Computed values

According to r2SCAN ΔSCF on r2SCAN+rVV10 geometries, an F atom (in a molecule with no bond to the surface; bonded to Si; accepting an H bond from O) of intact adsorbed SiMe3F on am-SiO2 with a surface OH concentration of 4.1 per nm² (coverage 0.69 × 10¹⁴ cm⁻²) (remark: not checked against measurements; one small patch, and a learned potential made the glass; the surface is metastable, as it has a lower form) has a core-level F 1s binding-energy shift (relative to F bonded to Si in gaseous SiMe3F) of -0.16 eV, an initial-state part of the F 1s shift (relative to F bonded to Si in gaseous SiMe3F) of 0.82 eV and a final-state (screening) part of the F 1s shift (relative to F bonded to Si in gaseous SiMe3F) of -0.98 eV. According to PBEsol ΔSCF on r2SCAN geometries, Vac_O-F_O in rutile TiO2 (P4_2/mnm, tetragonal) (charge +3, atom: F with 3 Ti at 2.07 to 2.17 Å and 3 O at 2.59 to 2.65 Å, part of the defect) (remark: such values missed their lab check, which had only other elements) has a F 1s core-level binding energy shift relative to substitutional F on the O site in charge state +1 of 0.10 eV.